Simulation summary

Compound, Symmetry, Case, Theory, Result
Mg5ZnO6, R32, +1% biaxial strain in the (0001) plane, OFR2, elastic strain energy 1.629 meV per atom; average in-plane stress (tensile positive) 2.478 GPa
B2PSb, R3m, "+4.5% biaxial strain in the (11-20) plane, other dimensions held", PBEsol, elastic strain energy 56.47 meV per atom; average in-plane stress (tensile positive) 12.54 GPa
In2Al2PAs3, P-4m2, +2% biaxial strain in the (110) plane, r²SCAN, elastic strain energy 6.065 meV per atom; average in-plane stress (tensile positive) 1.911 GPa
wurtzite ZnSe, P63mc, +3.6% shear strain between [11-20] and [1-100], WC, elastic strain energy 2.043 meV per atom; shearing stress 0.808 GPa
BeGaAlTe4, I-4, -0.8% biaxial strain in the (001) plane, r²SCAN, elastic strain energy 0.801 meV per atom; average in-plane stress (tensile positive) -0.560 GPa
InGaSb2, P-4m2, +3.6% shear strain between [110] and [001], LDA, elastic strain energy 3.884 meV per atom; shearing stress 1.148 GPa
HfTi2SiC4, P3m1, +1.6% biaxial strain in the (0001) plane, r²SCAN, elastic strain energy 5.260 meV per atom; average in-plane stress (tensile positive) 3.960 GPa
ZnAl2O4 spinel, Fd-3m, "-2.25% uniaxial strain along [111], other dimensions held", mBEEF, elastic strain energy 6.277 meV per atom; applied uniaxial stress (σ > 0 for tension) -9.495 GPa
θ-TaN, -, -0.75% biaxial strain in the (10-10) plane, PET-MAD-S 1.6 (machine-learned potential), elastic strain energy 2.301 meV per atom; average in-plane stress (tensile positive) -4.841 GPa
Ga2PSb, P3m1, -0.5% uniaxial strain along [1-100], PET-OMat-S (machine-learned potential), elastic strain energy 0.135 meV per atom; applied uniaxial stress (σ > 0 for tension) -0.371 GPa
HfSn3O8, P-4m2, -1.5% uniaxial strain along [001], optB88-vdW, elastic strain energy 1.056 meV per atom; applied uniaxial stress (σ > 0 for tension) -1.684 GPa
CaCuTeF, P4/nmm, -0.75% biaxial strain in the (001) plane, PBEsol+SOC, elastic strain energy 0.628 meV per atom; average in-plane stress (tensile positive) -0.742 GPa